Simulation summary

compound	symmetry	system	theory	remark	result
monoclinic Ag5Cu6Al intermetallic	#8	neutral interstitial hydrogen atom, 36-atom supercell, referenced to the pure elements	r²SCAN+SOC	doubtful: it includes the strain energy of another functional's geometry	ΔE_f 0.39 eV
monoclinic Hg3Cd2Se2Te3	#8	neutral selenium-on-tellurium antisite (next to 1 Cd and 3 Hg), 30-atom supercell, referenced to the pure elements	DFT-r2SCAN	-	ΔE_f -0.18 eV
tetragonal TiWCu intermetallic	#129	-	DFT-r2SCAN	-	a-axis length 3.145 Å; unit cell dimension c 8.841 Å; mass per unit volume 11.21 g/cm³; average nearest-neighbour interatomic distance 2.632 Å; shortest interatomic distance d_min 2.561 Å
hexagonal potassium vanadium selenide KVSe2	#194	(11-20) face, 3.5 Å thick	DFT-r2SCAN	doubtful: the cells may differ in a second way, such as a distortion that only some of them made, so their differences needn't come from the stated change	ionization energy 3.84 eV
tetragonal Pt3Ni2Au intermetallic	#123	(110) face, 3.9 Å thick	DFT-PBEsol	-	average nearest-neighbour interatomic distance 2.541 Å; extent of the slab's atomic coordinates along the surface normal 2.202 Å; shortest interatomic distance d_min 2.486 Å
FePt3Cu2	Cmmm	(010) surface, 17.5 Å film	WC	doubtful: it includes the strain energy of another functional's geometry	surface energy 2.29 J/m²
orthorhombic Ta5B2Si	#69	indium on the silicon site, 1 of 4 replaced	MS1	-	mean density of states in a window of roughly ±0.4 eV centred on E_F 0.367 states/eV per atom
orthorhombic Fe2ScSiC	#63	-	SevenNet-l3i5 (machine-learned potential)	-	modulus of rigidity (Hill average) 49.02 GPa; Hill Young's modulus E_H 133.7 GPa; Hill-averaged Poisson ratio 0.364; longitudinal sound speed in the polycrystalline material 6.559 km s⁻¹; transverse wave speed c_T in a polycrystalline solid 3.037 km s⁻¹; θ_D from the mean sound velocity 441.2 K
tetragonal RuPt intermetallic	#129	neutral ruthenium vacancy defect, supercell size: 36 atoms	r²SCAN+SOC	-	mean density of states in a window of roughly ±0.4 eV centred on E_F 0.975 states/eV per atom
tetragonal Ba5Ga intermetallic	#123	lanthanum on the barium site (site 2 of 3), 1 of 20 replaced	DFT-r2SCAN	-	mean density of states in a window of roughly ±0.4 eV centred on E_F 1.332 states/eV per atom
Sc3As2S	-	thin film exposing the (10-10) face, ~10 Å slab cut parallel to the {211} planes of the cubic parent structure	DFT-HSE06	-	mean density of states in a window of roughly ±0.2 eV centred on E_F 0.565 states/eV per atom
B-type yttrium sesquioxide	-	silicon on the oxygen site (site 3 of 5), 1 of 27 replaced	Hartree-Fock	-	M_tot per cell 2 μB; largest atomic spin magnetic moment 0.929 μB
monoclinic Ni4Ti2Hf2SiGe3	#8	-	DFT-HSE06	-	average distance from Si to its 4 nearest neighbors 2.459 Å; average distance from Ge to its 4 nearest neighbors 2.465 Å
rhombohedral barium bismuth oxide (BaBiO3)	#146	tin on the bismuth site (site 2 of 2), 1 of 8 replaced	DFT-r2SCAN	-	computed largest E_g near the Fermi energy 1.173 eV; computed E_LUMO − E_HOMO 0.504 eV
MnNi5Sb	P4/mmm	-	PBEsol+DMFT	-	maximum long-time d-shell magnetic moment in the paramagnetic phase 3.413 μB; largest instantaneous d-shell magnetic moment 3.596 μB
rhombohedral barium gadolinium oxide BaGdO2	#166	(11-20) face, 3.5 Å thick	DFT-HSE06	-	total magnetic moment per atom 1.99 μB/atom